Q: What does r²SCAN+rVV10 give for the surface obtained by adsorbing 15.1 HCl per nm² on bare a-HfO2 (1.20 nm² cell) (remark: a rebuilt layer, which a real surface needn't reach; one patch of a glass that a learned potential made)?
A: The number of back bonds broken in the simulation cell is 15.